{"formula": "Cd4MnS4Se", "sg": "I-4", "case": "(100) surface, 9.2 Å film", "xc": "DFT (PBEsol)", "electron affinity [eV]": 4.26}
{"formula": "Ga5In3S4Se4", "sg": "Pm", "case": "two-dimensional structure, 2-layer slab", "xc": "rVV10", "remark": "doubtful", "electron affinity [eV]": 4.71}
{"formula": "BiInO4(010)", "sg": "Cmmm", "case": "slab thickness = 10.6 Å", "xc": "DFT-LDA", "electron affinity [eV]": 7.49}
{"formula": "Br3KTl2(010)", "sg": "Immm", "case": "slab thickness = 6.5 Å", "xc": "HSE06 hybrid DFT", "electron affinity [eV]": 1.88}
{"formula": "As3Ga3In2Sb2(010)", "sg": "Cm", "case": "slab thickness = 4.2 Å", "xc": "r2SCAN meta-GGA", "electron affinity [eV]": 3.68}
{"formula": "SrCaHgP2", "sg": "Cmc21", "case": "(100) surface, 8.5 Å film", "xc": "HSE06 hybrid DFT", "electron affinity [eV]": 2.94}
{"formula": "O3Sn2", "sg": "C2/m", "case": "two-dimensional structure, layer count 1", "xc": "HISS", "electron affinity [eV]": 3.02}
{"formula": "Si(110)", "sg": "P21/m", "case": "H-passivated thin film, t = 9.7 Å", "xc": "revTPSS", "electron affinity [eV]": 3.69}
{"formula": "CdHgS2", "sg": "P-4m2", "case": "(100) surface, 18.6 Å film", "xc": "DFT-LDA", "electron affinity [eV]": 5.23}
{"formula": "Ca2LaO6Sb(001)", "sg": "P21/c", "case": "slab thickness = 16.5 Å", "xc": "HISS+SOC", "remark": "doubtful: the cells may differ in a second way, such as a distortion that only some of them made, so their differences needn't come from the stated change", "electron affinity [eV]": 0.91}
{"formula": "Mg2Cd3S4Te", "sg": "R3m", "case": "(11-20) surface, 4.2 Å film", "xc": "r2SCAN+rVV10", "electron affinity [eV]": 3.48}
{"formula": "BaScCuTe3", "sg": "P21/m", "case": "(110) surface, 7.6 Å film", "xc": "HISS+SOC", "electron affinity [eV]": 2.72}
{"formula": "monoclinic F6Na3Sc(001)", "case": "slab thickness = 8.1 Å", "xc": "r2SCAN+D3(BJ)", "electron affinity [eV]": 0.69}
{"formula": "InSbSe", "case": "two-dimensional structure", "xc": "SG4", "remark": "doubtful", "electron affinity [eV]": 3.79}
{"formula": "BiSbSe3", "sg": "Pmn21", "case": "two-dimensional structure, layer count 1", "xc": "HSE06+D3(BJ)", "remark": "doubtful", "electron affinity [eV]": 4.23}
{"formula": "BaN6(010)", "sg": "P21/m", "case": "slab thickness = 4.3 Å", "xc": "DFT-LDA", "electron affinity [eV]": 2.43}
{"formula": "PbBrI", "sg": "Pnma", "case": "(010) surface, 11.2 Å film", "xc": "HSE06 hybrid DFT", "electron affinity [eV]": 3.71}
{"formula": "In4PAsSb2", "sg": "P3m1", "case": "(11-20) surface, 6.6 Å film", "xc": "DFT (PBEsol)", "electron affinity [eV]": 4.28}
{"formula": "GeHfO4(001)", "sg": "P21212", "case": "slab thickness = 11.0 Å", "xc": "r2SCAN meta-GGA", "electron affinity [eV]": 1.97}
{"formula": "La2O7Ti2", "case": "film with its surfaces parallel to the (110) planes, slab thickness of about 12 Å, indexed in the ordered cell, O atoms nearest the surface replaced with Se", "xc": "mBEEF", "electron affinity [eV]": 3.60}
{"formula": "Ca2GaGeAs", "sg": "P21/m", "case": "(010) surface, 8.3 Å film", "xc": "r2SCAN+D3(BJ)", "electron affinity [eV]": 3.60}
{"formula": "CaCl2O2Pb2", "case": "neutral Cl vacancy (V_Cl) in a sheet, 35 atoms per supercell", "xc": "r2SCAN+rVV10", "remark": "doubtful", "electron affinity [eV]": 3.12}
{"formula": "Se4Tl4Zr", "sg": "C2/m", "case": "two-dimensional structure, layer count 1", "xc": "r2SCAN+rVV10", "electron affinity [eV]": 3.23}
{"formula": "Lu2S2Te(010)", "sg": "Immm", "case": "slab thickness = 13.1 Å", "xc": "r2SCAN meta-GGA", "electron affinity [eV]": 3.41}